First-principles data

monoclinic ZrO₂, complex formed by O-site Cl and Zr-site Sc (ClO–ScZr), most favourable atomic arrangement for each defect charge / r²SCAN (remark: the supercell may bias an open shell's anisotropy; unreliable, as a carrier is only weakly bound; not checked against measurements) / slope of defect formation energy vs. (001) biaxial tensile strain, charge state -1, Fermi level at VBM: -218 meV/% / strain derivative of the defect formation energy under uniaxial tension along [100], charge state -1, Fermi level at the VBM: -60 meV/%
alpha-Al₂O₃, complex formed by Al-site C and Al-site Ca (CAl–CaAl), most favourable atomic arrangement for each defect charge / HSE06 (remark: the supercell may bias an open shell's anisotropy; not checked against measurements) / slope of defect formation energy vs. (001) biaxial tensile strain, charge state -1, Fermi level at VBM: -558 meV/% / rate of change of the formation energy with uniaxial-stress tensile strain along [100], q = -1, Fermi energy at the valence band edge, lowest value over orientations: -281 meV/% / maximum strain derivative of the defect formation energy over orientations, uniaxial tension along [100], charge state -1, Fermi level at the VBM: -153 meV/%
sinoite (Si₂N₂O), complex formed by Si-site Al and an O-on-N antisite defect (AlSi–ON), most favourable atomic arrangement for each defect charge / DD-r²SCAN (remark: the supercell may bias an open shell's anisotropy; not checked against measurements) / slope of defect formation energy vs. (001) biaxial tensile strain, charge state +1, Fermi level at VBM: -11 meV/% / strain derivative of the defect formation energy under uniaxial tension along [100], charge state +1, Fermi level at the VBM: -18 meV/%
monoclinic HfO2 (space group P21/c), La on Hf's site next to interstitial Cu, in its lowest form at each charge / r²SCAN (remark: the supercell may bias an open shell's anisotropy; not checked against measurements) / slope of defect formation energy vs. (001) biaxial tensile strain, charge state +1, Fermi level at VBM: -376 meV/% / strain derivative of the defect formation energy under uniaxial tension along [100], charge state +1, Fermi level at the VBM: -159 meV/%